We ran ωB97M-V//ωB97X-D3(BJ) on the gas-phase reaction MoCl5 + cyclo[OSiH2OSiH2] → Mo(OSiH2OSiH2Cl)Cl4 (second reactant: a molecular model of a siloxane ring of two Si; surface modeled: silica) (remark: not checked against measurements) and found that its ΔH‡ (298 K, doublet path, vs. separated reactants) is -42.1 kJ/mol. When the silyl-transfer reaction TaI5 + SiH4 → Ta(SiH3)I4 + HI in the gas phase is calculated with ωB97M-V//ωB97X-D3(BJ) (remark: not checked against measurements), the activation enthalpy at 298 K relative to the separated reactants on the singlet surface is 104.2 kJ/mol. When the gas-phase ligand exchange RhCp(CO)2 + AlH3 → RhH(CO)2 + AlH2Cp is calculated with r2SCAN-D4//ωB97X-D3(BJ) (remark: not checked against measurements; the saddle lies below the separated products; part of the path wasn't followed, so the barrier may be higher), the activation enthalpy at 298 K relative to the separated reactants on the singlet surface is -12.4 kJ/mol. When the gas-phase silylation In(CH3)3 + SiHCl3 → In(SiCl3)(CH3)2 + CH4 is calculated with PW6B95-D3(BJ)//ωB97X-D3(BJ) (remark: not checked against measurements), the activation enthalpy at 298 K relative to the separated reactants on the singlet surface is 123.5 kJ/mol. We ran ωB97M-V//ωB97X-D3(BJ) on the gas-phase proton-transfer reaction TiI4 + H2O2 → Ti(OOH)I3 + HI (remark: this method missed its lab check on activation energies) and found that its activation enthalpy at 298 K relative to the separated reactants on the singlet surface is 7.0 kJ/mol. We ran PBE0-D3(BJ)//ωB97M-V on the gas-phase reaction CoCp(CO)2 + NH3 → Co(NH2)(CO)2 + CpH (remark: not checked against measurements; the products need a change of spin; the barrier from the reactants' complex may be much higher) and found that its apparent enthalpy barrier of the single step at 298 K, relative to infinitely separated reactants is 176.8 kJ/mol. We ran ωB97M-V//PBE0-D3(BJ) on the gas-phase reaction Y(MeCp)3 + NH3 → Y(MeCp)2(NH2) + MeCpH (remark: not checked against measurements; the saddle lies below the separated products; the barrier from the reactants' complex may be much higher) and found that its apparent enthalpy barrier of the single step at 298 K, relative to infinitely separated reactants is 61.0 kJ/mol, its apparent Gibbs free energy barrier of the single step at 298 K and 1 bar, relative to infinitely separated reactants is 103 kJ/mol, its apparent Gibbs free energy barrier of the single step at 500 K and 1 bar, relative to infinitely separated reactants is 132 kJ/mol and its apparent Gibbs free energy barrier of the single step at 700 K and 1 bar, relative to infinitely separated reactants is 161 kJ/mol. We ran RPBE//PBE0-D3(BJ) on the gas-phase reaction Al(dmap)(CH3)2 → Al(CH3N(CH3)CHCH(CH3)O)(CH3) + CH4 (dmap: 1-dimethylamino-2-propoxide) (remark: the same calculation in ωB97M-V missed its lab check on main-group barriers) and found that its ΔH‡(298 K), single step is 234.4 kJ/mol. We ran ωB97M-V//PBE0-D3(BJ) on the gas-phase reaction SeH(OSiMe3) → Se + SiMe3(OH) (remark: not checked against measurements; the products need a change of spin) and found that its one-step activation enthalpy at 298 K is 172.2 kJ/mol, its one-step activation free energy at 298 K and 1 bar is 173 kJ/mol, its one-step activation free energy at 500 K and 1 bar is 174 kJ/mol and its one-step activation free energy at 700 K and 1 bar is 176 kJ/mol. We ran r2SCAN-D4//PBE0-D3(BJ) on the gas-phase reaction AlH2(iPr) → AlH + C3H8 (remark: not checked against measurements) and found that its one-step activation enthalpy at 298 K is 200.9 kJ/mol. When the gas-phase reaction AlH3 → AlH + H2 is calculated with CCSD(T)//PBE0-D3(BJ) (remark: not checked against measurements), the one-step activation enthalpy at 298 K is 265.7 kJ/mol. We ran CCSD(T)//PBE0-D3(BJ) on the gas-phase reaction AlH2(Me-amd) → AlH(CH3NC(CH2)NCH3) + H2 (Me-amd: N,N'-dimethylacetamidinate) (remark: the same calculation in ωB97M-V missed its lab check on main-group barriers) and found that its ΔH‡(298 K), single step is 213.1 kJ/mol. When the gas-phase reaction MoCl5 + H2O → MoCl4(OH) + HCl is calculated with CCSD(T)//PBE0-D3(BJ) (remark: not checked against measurements; the barrier from the reactants' complex may be much higher), the apparent enthalpy barrier of the single step at 298 K, relative to infinitely separated reactants is 18.8 kJ/mol. We ran r2SCAN-D4//ωB97X-D3(BJ) on the gas-phase abstraction MoCl4 + SiH3 → MoCl3 + SiH3Cl (remark: the same calculation in ωB97M-V missed its lab check on activation energies) and found that its enthalpy change from separated reactants to the quartet-path TS at 298 K is -31.2 kJ/mol. We ran ωB97M-V//PBE0-D3(BJ) on the gas-phase reaction Cu(OtBu) → Cu(OH) + Me2C=CH2 (remark: not checked against measurements; the program warned about an electronic state) and found that its one-step activation enthalpy at 298 K is 237.8 kJ/mol, its one-step activation free energy at 298 K and 1 bar is 237 kJ/mol, its one-step activation free energy at 500 K and 1 bar is 237 kJ/mol and its one-step activation free energy at 700 K and 1 bar is 236 kJ/mol. When the gas-phase reaction Hf(MeCp)(OiPr)3 → Hf(MeCp)H(OiPr)2 + Me2CO is calculated with PBE0-D3(BJ) (remark: not checked against measurements; the saddle lies below the separated products), the one-step activation enthalpy at 298 K is 195.6 kJ/mol and the activation entropy ΔS‡ at T = 298 K and p = 1 bar for a single step is -19 J/(mol K).